Computed values

formula  space group  functional  result
BiTiSbO6  P-31c  HSE06  magnetic moment 0.00 μB/atom
ScGa3Al2  P4/mmm  r²SCAN, for the best-conducting or the mean polarisation  energy of the lowest plasmon for the best-conducting or the mean polarisation 15.11 eV